Calculated properties

crystal; symmetry; method; result
BaFeAsO; P4/nmm; r2SCAN meta-GGA; "per-atom electron population of the occupied As(4p) states 4.1; DOS-weighted average of E − E_F over occupied As 4p states -2.99 eV; per-atom electron population of the occupied O(2p) states 5.3; DOS-weighted average of E − E_F over occupied O 2p states -1.17 eV"
orthorhombic La2RuAu; Amm2, orthorhombic; r2SCAN meta-GGA; "per-atom electron population of the occupied La(5d) states 2.2; DOS-weighted average of E − E_F over occupied La 5d states -2.21 eV; per-atom electron population of the occupied La(4f) states 0.2; DOS-weighted average of E − E_F over occupied La 4f states -1.78 eV; per-atom electron population of the occupied Ru(4d) states 7.4; DOS-weighted average of E − E_F over occupied Ru 4d states -1.86 eV"
HS2IO8; P21/c; r2SCAN+rVV10; "per-atom electron population of the occupied O(2p) states 4.7; normalized first moment of the occupied O 2p projected density of states about the VBM -3.30 eV"
rhombohedral BaGa2As2O7; R32, rhombohedral; r2SCAN meta-GGA; "per-atom electron population of the occupied Ba(5p) states 5.9; normalized first moment of the occupied Ba 5p projected density of states about the VBM -10.91 eV; per-atom electron population of the occupied Ga(4s) states 0.5; normalized first moment of the occupied Ga 4s projected density of states about the VBM -6.07 eV; per-atom electron population of the occupied Ga(4p) states 0.8; normalized first moment of the occupied Ga 4p projected density of states about the VBM -3.61 eV"